Q: What does r²SCAN with half a core hole give for an O atom (neighbours Ga at 1.81 Å (which has 4 O), Ga at 1.82 Å (4 O), Zn at 1.96 Å (4 O)) in amorphous InGaZnO4 (a-InGaZnO4) (melt-quench model no. 3, without defects, 1 eV smearing, energy calibration from the experimental ZnO peak position) (remark: not checked against measurements; a learned potential made the glass)?
A: The peak cross-section of the O K-edge absorption (1st of 2 peaks) is 1.07 Mb and the peak cross-section of the O K-edge absorption (2nd of 2 peaks) is 1.16 Mb.